Simulation summary

Formula, Space group, System, Functional, Remark, Result
S1 Ti1, "P-6m2, hexagonal", "(11-20) surface, 4.9 Å thick layer", PBE, -, average nearest-neighbor distance ⟨d_NN⟩ 2.439 Å; vertical distance between the film's topmost and bottommost nuclei 3.689 Å; shortest interatomic distance d_min 2.416 Å
Zr3Ni3Sb4, I-43d, "neutral Sb interstitial, 40-atom cell, from the pure elements", LDA, doubtful: it includes the strain energy of another functional's geometry, E_f 3.44 eV
Al4 Ga1 In1 N6, "Cm, monoclinic", -, PBE, doubtful: it includes the strain energy of another functional's geometry, formation energy -1.08 eV/atom
Li3 Mg2, "C2/m, monoclinic", "(001) surface, 8.9 Å thick layer", PBE, -, computed E_gap 0.00 eV
SnHfO3, R-3, -, MACE-MPA-0 (machine-learned potential), doubtful: it includes the strain energy of another functional's geometry, formation energy -2.72 eV/atom
In3 Ru1, "P4_2/mnm, tetragonal", "(001) surface, 10.8 Å thick layer", PET-OMAD-S (machine-learned potential), -, surface energy σ 1.41 J m-2
Ga1 Se1 Te1 Tl1, "R3m, rhombohedral", "nanosheet, 3L", PBEsol+D3, -, cleavage energy E_cl 0.49 J m-2
CuPt-ordered Ga2PAs, -, "substitutional lead on the gallium site (next to 3 As and 1 P), 1 in every 14 substituted", vdW-DF2, doubtful, total spin magnetic moment of the cell 0.000 Bohr magnetons; largest on-site spin moment 0.000 Bohr magnetons
Bi4 S3 Te3, "C2/m, monoclinic", -, PET-OMAD-S+D3(BJ) (machine-learned potential), without LO-TO splitting, highest optical phonon frequency at Γ 238 cm⁻¹
Al1 N2 Sc1, "P3m1, trigonal", "neutral interstitial aluminum, 36-atom supercell, referenced to the pure elements", PBEsol, -, E_f 4.94 eV
Ag5In3, P-3m1, "Pb substituting for Ag (site 2 of 3), 1 in 20", r2SCAN, -, DOS within ~0.4 eV of E_F 0.335 states/eV per atom
Sb1 Sc1 Se1 Te2, -, "neutral vacancy on the tellurium sublattice (next to 3 Sc) in a sheet, 35-atom supercell", optB88-vdW, doubtful, work function 4.76 eV